Simulation summary

formula  symmetry  system  theory  remark  tin-119 hyperfine tensor eigenvalue with the smallest absolute value [MHz]  ¹¹⁹Sn HFC tensor principal value (second largest in magnitude) [MHz]  largest-magnitude ¹¹⁹Sn A-tensor principal component [MHz]
rutile SnO2  P42/mnm  Hg on Sn's site, charge -1, spin 1/2, about C2h symmetry, nucleus: Sn with 6 O at 2.03 to 2.08 Å, 3.74 Å from the atom with the most spin, mean of 4 alike  HSE06  rough, as it's sensitive to the k-mesh; the isotropic part lacks core polarization  30.8  43.5  44.4
monoclinic hafnium(IV) oxide  P21/c  substitutional Sc on the Hf site neighboring substitutional Sn on the Hf site, charge 0, spin 1/2, about C1 symmetry, nucleus: Sn with 7 O at 2.03 to 2.42 Å, part of the defect, 5.83 Å from the atom with the most spin  HSE06  the isotropic part lacks core polarization  2.28  2.51  2.74